MnBi₂S₄ in Fd3̄m, No. 227 by r2SCAN+rVV10 => Bi 6s PDOS per atom integrated over occupied states 2.0, centroid of the occupied Bi 6s PDOS (E_VBM = 0) -9.81 eV, Bi 6p PDOS per atom integrated over occupied states 2.1, Mn 3d PDOS per atom integrated over occupied states 5.3, centroid of the occupied Mn 3d PDOS (E_VBM = 0) -2.48 eV, S 3p PDOS per atom integrated over occupied states 4.8
GaIrNiTi in F4̄3m, No. 216 by r2SCAN => Ga 4s PDOS per atom integrated over occupied states 1.2, centroid of the occupied Ga 4s PDOS (E_VBM = 0) -8.07 eV, Ga 4p PDOS per atom integrated over occupied states 2.6, centroid of the occupied Ga 4p PDOS (E_VBM = 0) -4.26 eV
InNi₂Pr in Pmma, No. 51 by r2SCAN => In 5p PDOS per atom integrated over occupied states 2.2, occupied In 5p band centre relative to EF -2.45 eV
SnNi₃Te₅ in P2/m, No. 10 by r2SCAN => Ni 3d PDOS per atom integrated over occupied states 8.9, occupied Ni 3d band centre relative to EF -2.36 eV, Sn 5s PDOS per atom integrated over occupied states 1.7, occupied Sn 5s band centre relative to EF -7.13 eV, Sn 5p PDOS per atom integrated over occupied states 2.4, occupied Sn 5p band centre relative to EF -3.31 eV
RuCd₂F₈ in C2/m, No. 12 by r2SCAN => Cd 4d PDOS per atom integrated over occupied states 9.9, centroid of the occupied Cd 4d PDOS (E_VBM = 0) -7.26 eV, Ru 4d PDOS per atom integrated over occupied states 5.5, centroid of the occupied Ru 4d PDOS (E_VBM = 0) -3.93 eV, F 2p PDOS per atom integrated over occupied states 5.6, centroid of the occupied F 2p PDOS (E_VBM = 0) -4.55 eV
Al₆Au₃La₂ in P6̄2m, No. 189 by r2SCAN => Al 3p PDOS per atom integrated over occupied states 2.2, occupied Al 3p band centre relative to EF -3.05 eV
NaLiAc2Te4 in P2/m by r2SCAN+rVV10 => Ac 6d PDOS per atom integrated over occupied states 1.9, Ac 5f PDOS per atom integrated over occupied states 0.4, centroid of the occupied Ac 5f PDOS (E_VBM = 0) -2.04 eV, Te 5s PDOS per atom integrated over occupied states 1.7, centroid of the occupied Te 5s PDOS (E_VBM = 0) -9.77 eV, Te 5p PDOS per atom integrated over occupied states 4.7
C₅H₈Cu₂N₄ in Pna2₁, No. 33 by r2SCAN+rVV10 => Cu 3d PDOS per atom integrated over occupied states 9.6, centroid of the occupied Cu 3d PDOS (E_VBM = 0) -1.63 eV, C 2p PDOS per atom integrated over occupied states 2.8, centroid of the occupied C 2p PDOS (E_VBM = 0) -5.36 eV, N 2p PDOS per atom integrated over occupied states 3.6, centroid of the occupied N 2p PDOS (E_VBM = 0) -5.51 eV
Sc2Rh2Ga3 in C2/m by r2SCAN => Ga 4p PDOS per atom integrated over occupied states 2.3, occupied Ga 4p band centre relative to EF -3.36 eV
TlK₄I₅ in I4/mmm, No. 139 by r2SCAN+rVV10 => K 3p PDOS per atom integrated over occupied states 6.0, centroid of the occupied K 3p PDOS (E_VBM = 0) -13.12 eV, Tl 6s PDOS per atom integrated over occupied states 2.0, centroid of the occupied Tl 6s PDOS (E_VBM = 0) -4.02 eV, Tl 6p PDOS per atom integrated over occupied states 1.0, I 5p PDOS per atom integrated over occupied states 5.6
MgZrNi2 in P4/mmm by r2SCAN => Zr 4d PDOS per atom integrated over occupied states 3.3, occupied Zr 4d band centre relative to EF -2.73 eV, Ni 3d PDOS per atom integrated over occupied states 8.9, occupied Ni 3d band centre relative to EF -2.06 eV
Ba₄Si₂₃ in Pm3̄n, No. 223 by r2SCAN => Ba 5p PDOS per atom integrated over occupied states 6.0, occupied Ba 5p band centre relative to EF -14.49 eV, Si 3p PDOS per atom integrated over occupied states 3.0, occupied Si 3p band centre relative to EF -4.62 eV
Ru₄MnBa₁₀O₂₀ in I4/mmm, No. 139 by r2SCAN+U => Ba 5p PDOS per atom integrated over occupied states 5.9, occupied Ba 5p band centre relative to EF -12.08 eV, Mn 3d PDOS per atom integrated over occupied states 4.9, occupied Mn 3d band centre relative to EF -4.17 eV, Ru 4d PDOS per atom integrated over occupied states 5.9, occupied Ru 4d band centre relative to EF -3.97 eV
PdSb2O4 in P4/ncc by r2SCAN => O 2p PDOS per atom integrated over occupied states 5.0, occupied O 2p band centre relative to EF -5.41 eV
Y3Co3Zn in Cmcm by r2SCAN => Y 4d PDOS per atom integrated over occupied states 2.2, occupied Y 4d band centre relative to EF -2.01 eV, Co 3d PDOS per atom integrated over occupied states 7.9, occupied Co 3d band centre relative to EF -2.16 eV, Zn 3d PDOS per atom integrated over occupied states 9.9, occupied Zn 3d band centre relative to EF -7.36 eV
TlLaSiS4 in P21 by r2SCAN+rVV10 => Tl 6s PDOS per atom integrated over occupied states 1.9, centroid of the occupied Tl 6s PDOS (E_VBM = 0) -3.48 eV, Tl 6p PDOS per atom integrated over occupied states 0.8, La 5d PDOS per atom integrated over occupied states 1.7, La 4f PDOS per atom integrated over occupied states 0.2, centroid of the occupied La 4f PDOS (E_VBM = 0) -1.19 eV
CoFe₃Hf₂ in R3̄m, No. 166 by r2SCAN => Hf 5d PDOS per atom integrated over occupied states 3.2, occupied Hf 5d band centre relative to EF -2.61 eV, Fe 3d PDOS per atom integrated over occupied states 6.7, occupied Fe 3d band centre relative to EF -2.77 eV, Co 3d PDOS per atom integrated over occupied states 7.7, occupied Co 3d band centre relative to EF -2.78 eV
Sr₂MnCO₃F₅ in P2₁/c, No. 14 by r2SCAN+U => Mn 3d PDOS per atom integrated over occupied states 4.8, centroid of the occupied Mn 3d PDOS (E_VBM = 0) -3.76 eV, C 2p PDOS per atom integrated over occupied states 1.4, centroid of the occupied C 2p PDOS (E_VBM = 0) -6.46 eV, O 2p PDOS per atom integrated over occupied states 4.8, centroid of the occupied O 2p PDOS (E_VBM = 0) -3.65 eV
TiPdPtGa in F-43m by r2SCAN => Ti 3d PDOS per atom integrated over occupied states 2.7, occupied Ti 3d band centre relative to EF -2.74 eV, Pd 4d PDOS per atom integrated over occupied states 9.3, occupied Pd 4d band centre relative to EF -3.74 eV, Pt 5d PDOS per atom integrated over occupied states 8.9, occupied Pt 5d band centre relative to EF -4.18 eV
Ca3CuAg3 in C2/m by r2SCAN => Cu 3d PDOS per atom integrated over occupied states 9.9, occupied Cu 3d band centre relative to EF -2.68 eV, Ag 4d PDOS per atom integrated over occupied states 9.9, occupied Ag 4d band centre relative to EF -5.17 eV
Mo₂C in P3̄m1, No. 164 by r2SCAN => Mo 4d PDOS per atom integrated over occupied states 5.1, occupied Mo 4d band centre relative to EF -3.57 eV, C 2p PDOS per atom integrated over occupied states 3.1, occupied C 2p band centre relative to EF -5.90 eV
Tl₂LiBr₃ in Pnma, No. 62 by r2SCAN+rVV10 => Tl 6s PDOS per atom integrated over occupied states 1.9, centroid of the occupied Tl 6s PDOS (E_VBM = 0) -3.66 eV, Tl 6p PDOS per atom integrated over occupied states 0.8, Br 4p PDOS per atom integrated over occupied states 5.5, centroid of the occupied Br 4p PDOS (E_VBM = 0) -1.89 eV
CuFeYSi₂ in I4̄m2, No. 119 by r2SCAN => Si 3p PDOS per atom integrated over occupied states 3.2, occupied Si 3p band centre relative to EF -3.58 eV
Sc4GaSnO in Cmcm by r2SCAN => Sc 3d PDOS per atom integrated over occupied states 1.7, occupied Sc 3d band centre relative to EF -2.16 eV, Ga 4s PDOS per atom integrated over occupied states 1.3, occupied Ga 4s band centre relative to EF -6.33 eV, Ga 4p PDOS per atom integrated over occupied states 2.9, occupied Ga 4p band centre relative to EF -1.68 eV